Computed values

adsorbed H2O on bare Ta(110) (undissociated, 0.81 molecules/nm²) was studied in r2SCAN+rVV10 (remark: at best metastable, as a reacted form is lower in r2SCAN+rVV10), where its Q_Bader(adsorbate), net equals -0.06 e and its adsorbate-induced work-function shift, Δφ equals -0.61 eV.
Within HSE06+D3(BJ) + transition-state theory with a kT/h prefactor, V_O near the a-SiO2/1L-MoS2 interface (2.5 Å into the amorphous SiO2 from interface 1, total charge +1, reaction: Si-H-Si → Si-Si + H on a nearby anion) (remark: one path at one site in one model; not checked against measurements) is found to have a log10 of the zero-point-energy-corrected forward reaction frequency in Hz (s⁻¹) at 125 °C of -21.7 and a log10 of the zero-point-energy-corrected forward reaction frequency in Hz (s⁻¹) at 400 °C of -7.4.